At the r2SCAN+rVV10 level, hexagonal Os(10-11)/tetragonal ZrO2(001), coincidence cell 2 (remark: this method failed a lab check: work of separation) shows a work of separation W_sep of 1.77 J/m^2.
According to r2SCAN+rVV10, cubic MgAl2O4(110)/cubic BaZrO3(110), coincidence cell 2 has a work of separation W_sep of 2.81 J/m^2, a shortest distance across the interface of 1.83 Å and an interface dipole potential step ΔV of 0.914 eV.
At the r2SCAN+rVV10 level, cubic GaSb(110)/cubic GeTe(100), coincidence cell 2 shows a work of separation W_sep of 0.571 J/m^2, a shortest distance across the interface of 2.72 Å and an interface dipole potential step ΔV of 0.220 eV.
According to r2SCAN+rVV10, Pa-3 CuS2(110) on Fm-3m Li2Te(110), fit 2 (remark: this method failed a lab check: work of separation) has a work of separation W_sep of 0.499 J/m^2.
At the r2SCAN+rVV10 level, Pmc21 AlGaN2(010) [wurtzite (10-10)] on R-3c TeO3(10-11) shows a work of separation W_sep of 2.32 J/m^2, a shortest distance across the interface of 1.47 Å and an interface dipole potential step ΔV of -2.08 eV.
According to r2SCAN+rVV10, tetragonal SrWO4(001)/cubic Ge(100) has a work of separation W_sep of 0.644 J/m^2, a shortest distance across the interface of 2.03 Å and an interface dipole potential step ΔV of -1.53 eV.
According to r2SCAN+rVV10, cubic Pt(111)/hexagonal ZrB2(0001) has a work of separation W_sep of 6.08 J/m^2, a shortest distance across the interface of 2.58 Å and a contact potential difference V_CPD of 1.17 eV.
At the r2SCAN+rVV10 level, Ru(0001)/TaN-ended ε-TaN-type TaN(11−21) shows a work of separation W_sep of 3.82 J/m^2, a W_ad (capped at 2γ_metal) of 3.82 J/m^2, a contact angle (CA) of 79.8 deg and an equilibrium interface separation d_eq of 2.02 Å.